Simulation summary

crystal	system	theory	remark	result
amorphous SiO2 with 4.1 OH per nm²	reaction O-H* + PH3 → O-PH2* + H2, 1.45 nm² cell	HSE06-D3(BJ)//r2SCAN+rVV10	r2SCAN+rVV10 missed its lab check on barriers; one patch of a glass that a learned potential made; the slab has a lower form	ΔE‡ (from the adsorbed state) 3.07 eV; transition-state energy relative to the separated reactants 2.51 eV
amorphous Si3N4 with 4.3 NH2 and 4.3 NH per nm²	reaction N-H* + Mo(NtBu)2(NMe2)2 → N-Mo(NtBu)2(NMe2)* + HNMe2 (Mo(NtBu)2(NMe2)2 = bis(tert-butylimido)bis(dimethylamido)molybdenum), 2.33 nm² cell	r2SCAN+rVV10	this method missed its lab check on barriers; its edge-sharing tetrahedra may be unusually reactive; one patch of a glass that a learned potential made; the slab has a lower form	ΔE‡ (from the adsorbed state) 0.69 eV; transition-state energy relative to the separated reactants -0.42 eV
clean (0001) surface of ruthenium	reaction Ta(NMe2)5 → C10H29N5Ta* + H* (by C-H scission; Ta(NMe2)5 = pentakis(dimethylamido)tantalum), A = 1.01 nm² per cell	rev-vdW-DF2//r2SCAN+rVV10	r2SCAN+rVV10 missed its lab check on barriers	ΔE‡ (from the adsorbed state) 0.21 eV; transition-state energy relative to the separated reactants -1.46 eV
H-precovered Si(001)-(2×1), reaction site excepted, with one As atom in the subsurface directly under the site	reaction Cl* + H* → HCl(g) (recombinative desorption) at the two atoms of one dimer (Si-Cl and Si-H), A = 2.36 nm² per surface cell	r2SCAN+rVV10	this method missed its lab check on barriers	energy barrier 2.08 eV; E_a,rev (from adsorbed products) 0.10 eV